DFT results

RPBE predicts that S at the Σ13 (431)[-111] symmetric tilt grain boundary in fcc Cu (one segregated atom for every 0.98 nm² of boundary) (remark: only its sign in r2SCAN was checked against measurements) has a Rice-Wang change in the work of separation per solute atom (negative if embrittling) (solute at its most stable site on either fracture surface) of -1.36 eV. RPBE predicts that bcc Mo Σ5 (001) twist grain boundary containing Al (one segregated atom for every 0.99 nm² of boundary) (remark: only its sign in r2SCAN was checked against measurements) has a Rice-Wang change in the work of separation per solute atom (negative if embrittling) (solute at its most stable site on either fracture surface) of -0.81 eV. GGA-PBEsol gives Nb at the Σ7 symmetric tilt grain boundary with [0001] tilt axis and (21-30) boundary plane in hcp Ru (one segregated atom for every 0.61 nm² of boundary) (remark: only its sign in r2SCAN was checked against measurements; the host has moments that may be an artifact) a Rice-Wang change in the work of separation per solute atom (negative if embrittling) (solute left where the cleavage finds it) of 0.45 eV. r²SCAN gives the Σ5 (210)[001] symmetric tilt coincidence-site-lattice boundary in CsCl-type NiAl with Cl occupying the Ni site (one segregated atom for every 0.73 nm² of boundary) (remark: not checked against measurements; a lower, rearranged form isn't counted; the host has moments that may be an artifact) a Rice-Wang change in the work of separation per solute atom (negative if embrittling) (solute left where the cleavage finds it) of -3.93 eV, a change in the work of separation per area (solute left where the cleavage finds it) of -0.86 J/m² and a free-surface segregation energy from a substitutional site in bulk NiAl (negative if bound) (solute left where the cleavage finds it) of -5.36 eV.